| crystal | space group | case | method | remark | result |
|---|---|---|---|---|---|
| amorphous In-Ga oxide (In:Ga = 1:1) | - | O atom (bonded to 2 In and 1 Ga at 1.82 to 2.14 Å), defect-free, quenched sample 2 | LAK on r²SCAN geometries | such values missed their lab check; a learned potential made the glass | ¹⁷O NMR quadrupolar coupling parameter C_Q 5.40 MHz |
| amorphous multicomponent oxide with In, Ga and Zn cations in a mole ratio of 1:2:1 | - | In atom (bonded to 6 O; 3.18 Å from the defect) at an O vacancy holding one H (charge -1; as H on metal; the missing O was bonded to 1 In, 2 Ga and 1 Zn; nearest metals Ga at 1.8 Å, In at 2.0 Å, In at 2.2 Å, Zn at 2.5 Å and In at 3.2 Å) | r²SCAN | not checked against measurements; a learned potential made the glass; the structure isn't a minimum in HSE06; metals trap two of the electrons, and in HSE06 such forms are almost never as stable as charge +1; without the cell's charged background, about 0.2 eV higher per unit of positive charge; with the core hole its sign may differ | In 1s BE shift (initial state only) vs. mean In BE of the defect-free film 0.07 eV; initial-state In 1s core-level binding energy shift relative to the same atom in the defect-free structure 0.13 eV |
| Si4O5N2/Si(001) | - | Si atom (bonded to 4 Si at 2.35 to 2.44 Å; 3.8 Å from the defect's centre; 3.2 Å into the Si from the interface) at a Si vacancy (charge 0; 0.6 Å into the Si from the interface) in a stack | HSE06 ΔSCF | atoms' shifts narrowly missed their lab check; one small model of the interface; atoms move off their sites; the frozen core made Si's shifts 12% too large in test molecules | defect-induced shift in the Si 2p binding energy of the same atom -0.03 eV |
| a-InGaZnO4 at a low density of 5.24 g/cm³ | - | Zn atom (bonded to 5 O at 1.96 to 2.27 Å), defect-free quenched configuration #1 | HSE06 on r²SCAN geometries | such values missed their lab check; a learned potential made the glass | C_Q(⁶⁷Zn) -11.2 MHz |
| alpha-Al2O3 | R-3c | interstitial B, with the pure elements as reservoirs | r²SCAN with HSE06 band edges | a lower state may be missing; an unsure finite-size correction; not checked against measurements | formation energy with the Fermi level at midgap 3.52 eV; favored charge state for the Fermi level at the gap center 3 e |
| amorphous In-Zn oxide (In:Zn = 1:5) | - | O atom (bonded to 1 In and 2 Zn; 3.73 Å from the defect) at an O vacancy (charge 0; the missing O was bonded to 4 Zn; nearest metals Zn at 1.4 Å, Zn at 1.7 Å, Zn at 2.1 Å, Zn at 2.5 Å and Zn at 3.6 Å) | r²SCAN | not checked against measurements; a learned potential made the glass; with the core hole its sign may differ | O 1s BE shift (initial state only) vs. mean O BE of the defect-free film -0.02 eV; initial-state O 1s core-level binding energy shift relative to the same atom in the defect-free structure 0.21 eV |
| bixbyite In2O3 | Ia-3 | Sn on In's site, on the 8a site with 6 O neighbours at a mean 2.18 Å | r²SCAN | - | d_min(Sn–O), q = +1 2.09 Å; tin displacement from the lattice site in the +1 charge state 0.00 Å |
| amorphous multicomponent oxide with In, Ga and Zn cations in a mole ratio of 1:4:1 | - | O atom (bonded to 2 Ga and 2 Zn at 1.88 to 2.07 Å), defect-free quenched configuration #2 | r²SCAN | such values missed their lab check; a learned potential made the glass | ¹⁷O NMR quadrupolar coupling parameter C_Q -2.92 MHz; η (EFG) 0.73 |
| Ru(0001) surface with a 1/4 ML p(2×2) oxygen adlayer in hcp hollow sites | - | Si atom (bonded to 4 Cl) of intact adsorbed SiCl4, surface coverage 0.99 nm⁻² | RPBE ΔSCF on r²SCAN+rVV10 geometries | its lab check passed, but had no case like this; at best metastable, as a reacted form is lower | Fermi-referenced Si 2p3/2 XPS binding energy calibrated to a single measured peak 103.14 eV |
| CH3C(CH3)NCHC_ads → CH3C(CH2)NCHC_ads + H_ads on silicon-terminated CoSi2(111) | - | - | harmonic transition-state theory on RPBE//rev-vdW-DF2 | - | log₁₀ of the forward rate constant kf (s⁻¹) at 200 °C 4.3; log₁₀ of the forward rate constant kf (s⁻¹) at 300 °C 5.8; log₁₀ of the forward rate constant kf (s⁻¹) at 400 °C 6.8; log10 kb (s⁻¹ per site, unit coverages) at 300 °C 10.4 |
| the gas-phase dissociative electron attachment e⁻ + MoH5 → MoH4⁻ + H | - | - | PBE0-D3(BJ)//ωB97X-D3(BJ) | not checked against measurements | minimum energy thermochemically required for the reaction at 0 K 0.81 eV |
| amorphous Si3N4 with 4.3 NH2 and 4.3 NH per nm², carrying the product of N-H* + WF6 → N-WF5* + HF | - | reaction WF5* + H2 → WHF4* + HF, 1.16 nm² cell | HSE06-D3(BJ)//r²SCAN+rVV10 | not checked against measurements; its edge-sharing tetrahedra may be unusually reactive; one patch of a glass that a learned potential made; the precursor's own reaction is doubtful; the slab has a lower form | reaction energy from the separated reactants to the separated products 1.28 eV; reaction energy including product desorption, relative to the separated reactants, with the surface annealed 1.13 eV |
| wurtzite GaN | - | Fe-on-Ga substitution, charge state +1, 4 unpaired electrons | HSE06 | its small supercell probably lowers the symmetry; from a small supercell, whose images affect the defect strongly | Fe–N distance to the 2 nearest N neighbors 1.93 Å; force constant k of the Fe–N stretch (2 nearest N atoms) 8.7 eV/Å²; 3rd shortest Fe–N interatomic distance 1.93 Å; spring constant for stretching between iron and the 3rd closest nitrogen atom 8.3 eV/Å²; Fe–N distance (4th nearest N atom) 1.95 Å; Fe–N stretching force constant for the 4th nearest N atom 6.3 eV/Å² |
| interstitial C at an asymmetric Σ75 (3 -4 0)/(2 -11 10) GB in fcc Rh, 52.2° | - | site at rank 1 of 141 in descending stability according to a machine-learned interatomic potential, solute atoms per area 0.92 nm⁻² | LAK + Landauer transport | the same calculation in r2SCAN missed its lab check on pure metals' clean boundaries | excess specific resistance relative to the clean boundary 0.001 fΩ m²; specific resistance 0.404 fΩ m²; R̄ (incident from (3 -4 0) grain) 48.8 %; R̄ (incident from (2 -11 10) grain) 48.4 %; G/A (Landauer) 1.204 ×10¹⁵ S/m² |
| the gas-phase dissociative electron attachment e⁻ + PCl3 → PCl2⁻ + Cl | - | - | B2GP-PLYP-D3(BJ)//ωB97X-D3(BJ) | not checked against measurements | minimum energy thermochemically required for the reaction at 0 K 1.65 eV |
| gas-phase ligand-exchange reaction TaI5 + AlH3 → TaHI4 + AlH2I | - | - | ωB97X-D3(BJ) | - | length of the newly formed Ta–H bond in the first product 1.72 Å; Mayer bond order of the new Ta-H bond in the first product 0.93; first product's Hirshfeld charge on tantalum 0.34 e; Al–I internuclear separation for the new bond in the second-listed product 2.45 Å; second-product Mayer bond order for the newly created Al–I bond 1.20; Hirshfeld charge of the aluminum atom in the second product 0.46 e |
| hexagonal La2O3 | P-3m1 | interstitial Ru | HSE06 | a lower state may be missing; a further charge may be stable; this method missed its lab check | highest stable charge state 5 e; lowest thermodynamically stable charge state 0.00 e |
| clean tungsten (110) versus OH-terminated amorphous SiO2 (4.1 OH/nm²) | - | initial uptake of bis(diethylamino)silane after the inhibitor aniline (100 Pa; a layer with a one-molecule gap in each cell wherever it stays), at 10 Pa precursor | transition-state theory on r²SCAN+rVV10 (no better than guessing on published processes) | this method missed its lab check on sticking probabilities; first steps on ideal surfaces, not a film's selectivity; one patch of a glass that a learned potential made; the reference surface relaxed to a lower form; the slab has a lower form; this approach missed its lab check on selectivity; uptake on W(110) may be too high | lg of the substrate-to-substrate uptake rate ratio, W(110) divided by SiO2, T = 150 °C 0.3; lg of the substrate-to-substrate uptake rate ratio, W(110) divided by SiO2, T = 250 °C 1.5; lg of the substrate-to-substrate uptake rate ratio, W(110) divided by SiO2, T = 350 °C 2.6 |
| NH3(ad) → NH2(ad) + H(ad) on Cp/Mo(110) (Cp precoverage 1.7 × 10¹⁴ cm⁻²) | - | lateral cell area: 1.75 nm² | harmonic transition-state theory on rev-vdW-DF2 | this method missed its lab check on clean surfaces' barriers; any barrier to entering the layer is left out | log10(sr) at 300 °C, with sr the reactive sticking coefficient without blocking by the layer -0.9 |
| decomposition of chemisorbed or physisorbed AlHI to surface-bound AlI and H on Al/Ni-terminated NiAl(110) | - | - | rev-vdW-DF2 | - | r(Al···H) of the scissile bond in the transition structure 2.42 Å; modulus of the imaginary harmonic frequency of the transition structure on a rigid slab 325 1/cm; Bader charge on the adsorbate in the transition state (net) 0.36 e; zero-point energy contribution to the forward activation barrier -0.05 eV |
| *Ti(C2H4)Cl3 → *TiCl3 + *C2H4 on the Al-terminated (110) facet of Al3Ti | - | - | RPBE//rev-vdW-DF2 | this method puts whole depositions too far uphill | reaction energy with each species adsorbed separately 0.43 eV |
| (2×1)-reconstructed Si0.5Ge0.5(100) with each dimer atom capped by one H | - | reaction SiH3Me → SiH2Me* + H* (opening one of the surface's Si-Ge bonds; SiH3Me = methylsilane), slab cell with a surface area of 1.22 nm² | ωB97M-V//r²SCAN+rVV10 | not checked against measurements; one random arrangement of the alloy | energy of the adsorbed products relative to the separated reactants -0.38 eV |
| Si-substituted Hf0.5Zr0.5O2 (monoclinic, P21/c) with a Si cation fraction of 9.38% | - | cell and ions relaxed to zero stress, single Zr15Hf14Si3O64 SQS cell | r²SCAN | the monoclinic phase is strongly distorted | mean strain-clamped static permittivity, electronic plus ionic 19.4; ε_min^S (static, smallest principal value) 16.5; intermediate principal clamped static permittivity ε^S 19.5; maximum principal value of the clamped static dielectric tensor (constant strain) 22.2 |
| Σ5 (430)/(100)[001] asymmetric tilt grain boundary in fcc Ir | - | - | LAK + Landauer transport | the same calculation in r2SCAN missed its lab check | specific resistance 0.783 fΩ m²; R̄ (incident from (430) grain) 61.1 %; R̄ (incident from (100) grain) 60.9 %; G/A (Landauer) 0.7788 ×10¹⁵ S/m² |